First-principles data

GaN (gallium nitride), native N interstitial, net spin 2 μB at charge +1 and 1 μB at charge 0
functional: r2SCAN meta-GGA
remark: from an extrapolated curve; such barriers missed their lab check, and real ones can be far lower
classical electron capture barrier at charge +1 from the configuration coordinate diagram: 0.00 eV
classical barrier for hole capture at charge state 0 (configuration-coordinate diagram): 0.08 eV

gas-phase dissociation RuCpCl(CO) → RuCl(CO) + Cp
functional: PBE0-D3(BJ)//ωB97X-D3(BJ)
remark: not checked against measurements; a ground state's spin is unsure
bond dissociation energy at 0 K: 3.91 eV

5-layer stack of WSe2 in AbA CaC BcB CaC AbA stacking, sites lettered from the bottom, anions in capitals
functional: DFT-LDA
remark: not checked against measurements; the LDA lacks long-range dispersion
per-interface interlayer cohesive energy: 12.44 meV Å⁻²

O vacancy decorated with NH near the interface of amorphous SiO2 on amorphous InGaZnO4, 6.4 Å into the amorphous InGaZnO4 from interface 1
functional: HISS
remark: one site in one model; not checked against measurements
dissociation energy into the defect plus a free NH radical (positive if bound), charge +1 conserved: 3.71 eV
dissociation energy into the defect plus a free NH radical (positive if bound), charge 0 conserved: 4.89 eV
BE w.r.t. free NH radical (EF at amorphous InGaZnO4 CB minimum, positive = bound): 4.89 eV

amorphous InGaZnO4 bearing 6.9 OH groups per square nanometer, surface Ga atom (bonded to 4 O; 2.1 Å below the adsorbate-free surface's top heavy atom) beside reacted GaMe3 (split into C2H6Ga (on O) and CH3 (on Ga)), coverage 0.86 per nm²
functional: r2SCAN ΔSCF on r2SCAN+rVV10 geometries
remark: its lab check passed, but had no case like this; one small patch, and a learned potential made the glass; the surface is metastable, as it has a lower form; its calibration, in a metal, may not carry over; other products may be lower
Ga 2p3/2 XPS binding energy referred to the vacuum level of the surface before adsorption and calibrated to a single measured peak: 1122.35 eV

amorphous SiO2 with 4.1 OH per nm², reaction [C11H19O2]* + HfCp(NMe2)3 → NMe2* + [C11H19O2]Hf(C5H5)(NMe2)2* (HfCp(NMe2)3 = (cyclopentadienyl)tris(dimethylamido)hafnium) at a full inhibitor layer of 2,2,6,6-tetramethyl-3,5-heptanedione (enol) (bound by Hthd + OH* → C11H19O2* + H2O; 1.4 per nm²), less one molecule per cell,, 1.45 nm² cell, gas at 10 Pa
functional: transition-state theory on optB88-vdW//r2SCAN+rVV10
remark: not checked against measurements; an unconfirmed saddle; one patch of a glass that a learned potential made; the slab has a lower form; with estimated vibrations
log10 of the first-order rate constant for reaction of the adsorbed species, in s⁻¹, at 250 °C: -19.5

clean W(110), tricarbonyl(cycloheptatriene)molybdenum adsorbed on a full inhibitor layer of aniline (bound by aniline → C6H6N* + ½ H2; 2.0 per nm²), 1.48 nm² cell, gas at 10 Pa
functional: transition-state theory on r2SCAN+rVV10
remark: not checked against measurements; with estimated vibrations
log10 θeq of the intact molecule at 250 °C, neglecting reactions: -3.5

(0001) face of wurtzite-structure ZnO after hydroxylation, carrying 5.6 OH bridges per nm², surface Zn atom (bonded to 4 O, and to Cl of the adsorbate; 1.2 Å below the adsorbate-free surface's top heavy atom) beside reacted BCl3 (split into BCl (on O) and 2 × Cl (on Zn)), coverage 0.92 per nm²
functional: PBEsol ΔSCF on r2SCAN+rVV10 geometries
remark: its lab check passed, but had no case like this; the slab has an unscreened polarization field; the slab's own field lowers the top's lines by roughly 0.2 eV against the substrate's; other products may be lower
Zn 2p3/2 BE shift from the substrate signal: 0.15 eV

beta-N4Si3, Au interstitial defect, charge -2, spin 1/2, about Cs symmetry, nucleus: Au with 4 Si at 2.54 to 2.68 Å and 7 N at 2.65 to 2.88 Å, part of the defect, 2.68 Å from the atom with the most spin
functional: DD-PBE0 on HSE06 geometries
remark: this charge is never the stable one
site spin magnetisation (Voronoi-cell integration): 0.091 electrons

amorphous mixed oxide of indium, gallium and zinc in the atomic proportions 2:1:1, O atom (bonded to 2 In, 1 Ga and 1 Zn; 3.98 Å from the defect) at interstitial H (charge -1; as a hydroxyl; nearest metals In at 2.5 Å, Zn at 2.6 Å, Ga at 2.6 Å, In at 2.6 Å and In at 3.0 Å)
functional: LAK on r2SCAN geometries
remark: such values missed their lab check; a learned potential made the glass; it may ionize in a larger cell; metals trap two of the electrons, and in HSE06 such forms are almost never as stable as charge +1; includes a lasting rearrangement of the glass; the sign means little, as η is near 1
oxygen-17 quadrupolar coupling C_Q: -1.66 MHz

reaction RuO(dmpd)* → Ru(dmpd)* + O* on Ru(10-11), dmpd: 2,4-dimethylpentadienyl
functional: rev-vdW-DF2
Ru-O bond length in the transition state (breaking bond): 2.38 Å
magnitude of the TS imaginary frequency with the slab atoms held fixed: 141 cm-1
Q_ads^TS (Bader, net): -1.00 e
zero-point energy contribution to the forward activation barrier: 0.00 eV

the gas-phase dissociative ionization e⁻ + MoCpCl(CO) → MoCp(CO)⁺ + Cl + 2 e⁻
functional: r2SCAN-D4//ωB97X-D3(BJ)
remark: not checked against measurements
thermochemical reaction threshold ΔE(0 K): 11.09 eV

GaAs in F-43m, Sb on Ga's site at the intrinsic stacking fault on (111), charge 0
functional: HSE06 on r2SCAN geometries (VASP)
remark: not checked against measurements
segregation energy at the site closest to the fault plane (negative = bound): -0.250 eV

Ti2CdC (titanium cadmium carbide) in P63/mmc, r2SCAN structure
functional: r2SCAN + Boltzmann transport with a constant mean free path
remark: this method missed its lab check; a component's sign depends on the scattering that is assumed; so anisotropic that a polycrystal's value can lie far from the mean
ordinary low-field Hall coefficient RH for B ∥ a at 295 K (negative for electrons): 6.10 ×10⁻¹⁰ m³/C
ordinary part of the weak-field Hall coefficient at 295 K for H//c (RH < 0 if electron-like): 0.852 ×10⁻¹⁰ m³/C
ordinary ⟨RH⟩ (295 K, B → 0, orientation average): 4.35 ×10⁻¹⁰ m³/C

Pca2₁ HfO2 with 3.12% Mg on cation sites, compensated by vacancies on 1.56% of O sites, (111) film at 0% biaxial strain, one quasi-random Hf31MgO63 cell, uniform polarization reversal with the polar and spacer layers swapping roles
functional: r2SCAN meta-GGA
remark: not checked against measurements
E_reversed − E_initial (dopants fixed in place): 17.7 meV per formula unit
spontaneous polarization Ps (half the switched charge along c): 49.0 μC/cm2

Sn atom occupying an Ta site in amorphous TaC, mean over sites
functional: r2SCAN meta-GGA
remark: not checked against measurements; a learned potential made the glass; some hops don't start from their lowest state; other atoms move most in some hops; some hops end in hardly any well; only 2 sites gave a value; sites were chosen for an easy hop of the host's atom
vacancy-mediated migration barrier into an adjacent Ta vacancy: 0.96 eV
ΔQ relative to Ta self-diffusion (ΔEm − Eb, vacancy mechanism, Eb > 0 for attraction): -1.42 eV

amorphous mixed oxide of indium, gallium and zinc in the atomic proportions 1:3:6, Zn atom (bonded to 4 O; 2.86 Å from the defect) at interstitial H (charge -1; as H on metal; nearest metals Zn at 1.7 Å, In at 1.9 Å, Zn at 2.8 Å, Zn at 2.9 Å and Zn at 3.2 Å)
functional: r2SCAN meta-GGA
remark: not checked against measurements; a learned potential made the glass; usually not the lowest form at this charge; without the cell's charged background, about 0.2 eV higher per unit of positive charge; with the core hole its sign may differ
initial-state Zn 1s core-level binding energy shift relative to the Zn average in the defect-free film: 0.00 eV
change in the atom's initial-state Zn 1s binding energy on introducing the defect: -0.05 eV

HfZrO4 (hafnium zirconium oxide) in Pc, complex formed by a H interstitial defect and C replacing O, polar orthorhombic phase, Hf and Zr in alternate (001) planes, charge +1, on the O site with 2 Zr at 2.04 to 2.16 Å and 1 Hf at 2.13 Å, atom: O with 1 C at 1.55 Å, 2 Zr at 2.16 to 2.27 Å and 1 Hf at 2.34 Å, 1.5 Å from the defect
functional: PBEsol ΔSCF on r2SCAN geometries
remark: such values missed their lab check
ΔEB(O 1s) relative to the same site in the perfect lattice: 1.69 eV
O 1s core-level binding energy shift relative to the average over O sites in the perfect crystal: 1.47 eV

aqueous HO2⁻ etch step that breaks the Si-O bond of the SiO2 model cluster SiF3-OSi(OH)3 but not the etchant's O-O bond, 3 further explicit waters, etchant at 1 mol/L, associative path
functional: LC-ωPBE-D3(BJ)/SMD//B3LYP-D4
remark: this method missed its lab check; the change with temperature is unreliable
base-10 logarithm of the per-bond Eyring rate in s⁻¹ at 80 °C and an etchant concentration of 1 mol L⁻¹: 4.3

adsorbed WCl5 on clean RuAl(110), coverage 1.00 per nm², intact
functional: vdW-DF2
remark: the same calculation in r2SCAN+rVV10 missed its lab check; at best metastable, as a reacted form is lower in r2SCAN+rVV10
adsorption energy E_ads (negative = exothermic): -2.61 eV

atomic N adsorbed on fluorinated rutile SnO2(110), with 4.7 terminal F and 4.7 bridging F per nm², coverage 0.78 per nm², reacted: NF (with F from the surface, on Sn)
functional: HSE06-D3//r2SCAN+rVV10
remark: not checked against measurements; depends on the slab's thickness; other products may be lower
reactive adsorption energy from the gas (negative if exothermic): -0.46 eV

ZrO2 in non-crystalline form, reaction Zr-O + H2 → Zr-H + H-O of one molecule with one Zr-O bond, at one 2.13 Å bond picked as typical, with the attacked Zr bonded to 6 O, and the leaving O to 3 Zr at angles of 110° and 143° to the bond, with the molecule beside it, before it reacts
functional: r2SCAN+rVV10
remark: a learned potential made the glass; other bonds change too
d(Zr–O) between the attacked and leaving atoms: 2.16 Å
Zr(attacked)–H(attacking, from the molecule) distance: 2.24 Å
interatomic distance between the reacting molecule's attacking H and the migrating H: 0.76 Å
separation between the departing oxygen and the hydrogen being transferred: 2.42 Å

Al-Zr compound Al3Zr in I4/mmm, native Zr interstitial, D023 structure
functional: r2SCAN + dilute-defect thermodynamics
remark: not checked against measurements
effective E_f of the defect in stoichiometric material at low T: 3.66 eV

HF-induced splitting of Si(OSiH3)3-OSiH3 (SiO2 model cluster) at its Si–O bond with H3O⁺ as co-reactant under aqueous conditions, 3 further explicit waters, etchant at 1 mol/L, its parts already together, associative path
functional: ωB97M-V/C-PCM//B3LYP-D4
remark: this method missed its lab check; in ωB97M-V/SMD it lies below a neighboring minimum, so is no barrier from that side
relative Gibbs energy of TS2 (hydrogen transfer, 25 °C, separated reactants as zero): 83.4 kJ mol⁻¹
ΔG‡ for Si-O bond cleavage via TS3 measured from the separated reactants at 25 °C: 58.7 kJ mol⁻¹

Si, Ta interstitial defect, net spin 3 μB at charge +2 and 2 μB at charge +1
functional: HISS
remark: the spin is unsure; such values missed their lab check
emission linewidth at 0 K for electron capture by the +2 charge state: 0.12 eV
emission bandwidth at 0 K for hole capture by a center of charge +1: 0.12 eV

polar orthorhombic (Pca21) HfO2 with Be on 3.12% of the cation sites and compensating vacancies on 1.56% of the O sites, (001) film at 0% biaxial strain, one quasi-random Hf31BeO63 cell
functional: DFT-LDA
remark: not checked against measurements
εr^S (static, mean): 21.2
εzz^S (static, z along the film normal): 21.8
tr(ε∞)/3: 5.07
clamped static relative permittivity along a (long axis): 18.8
low-frequency dielectric constant along [010], clamped cell: 23.2
clamped static relative permittivity along the polar axis c: 21.8

free-standing (010) slab of polar orthorhombic (Pca21) HfO2 with 6 cation layers, polar axis c, with 2 HF taken up on each face per 26 Å² cell
functional: one-shot HSE06 on r2SCAN+rVV10 orbitals and geometries
remark: not checked against measurements; sensitive to the arrangement of H
Δ(E_vac − E_VBM) relative to the bare film (bulk VBM, mean of the two faces): 0.03 eV

porous OSG (SiCOH) network of composition Si27C18O45H54 with three Si atoms for every two methyl groups, one Ne atom, at one cell's lowest site, centred 3 Å from the nearest atom of the undisturbed glass, closest contact Ne to H 2.99 Å, at rest
functional: r2SCAN+rVV10
remark: the glass is a bond-switching model
q_Bader(Ne): -0.01 e
greatest distance moved by any atom of the glass: 0.03 Å
E_strain (glass): 0.00 eV

reaction Ni(tmeda)Cl2* → Ni(CH3N(CH3)CH2CHN(CH3)CH3)Cl2* + H* on Al/Ni-terminated NiAl(110) precovered with 12.2 Al per nm², 1.64 nm² cell, tmeda: tetramethylethylenediamine
functional: rev-vdW-DF2
remark: this method missed its lab check on clean surfaces' barriers; the surface itself rearranges; only an estimate, as no saddle converged; it binds differently on the clean surface
change in apparent activation energy relative to the clean surface, both measured from the gas phase: -1.71 eV

Rh(111) substrate with a pseudomorphic Ru coating
functional: DFT (PBEsol)
remark: the same calculation in r2SCAN+rVV10 missed its lab check on wetting
formation energy per atom of monolayer 1 relative to the unstrained bulk metal (negative = wetting): 0.33 eV
formation energy per atom of monolayer 2 relative to the unstrained bulk metal: -0.11 eV
formation energy per atom of monolayer 3 relative to the unstrained bulk metal: -0.03 eV
Δγ for the first monolayer, bulk-metal reference: 0.85 J/m2
per-atom atomization energy of the first adsorbed monolayer, to free atoms and the bare substrate: 7.44 eV
energy change per atom on swapping the first monolayer with the substrate's outermost layer: -0.34 eV

perovskite LaLuO3, (001) film at 0% biaxial strain, space group Pnma
functional: DD-PBE0 on r2SCAN+rVV10 geometries
remark: not checked against measurements; 4f levels left out
calculated electronic band gap: 6.97 eV

aqueous cleavage of the B-O bond of B(OH)2-OSi(OH)3 (a cluster model of borosilicate glass) by HF2⁻ with NH4⁺, 3 further explicit waters, etchant at 1 mol/L, its parts already together, associative path
functional: r2SCAN-D4/SMD//B3LYP-D4
remark: this method missed its lab check; the change with temperature is unreliable
log₁₀(k_TST/s⁻¹) per bond (80 °C, [preassociated etchant] = 1 M): 6.5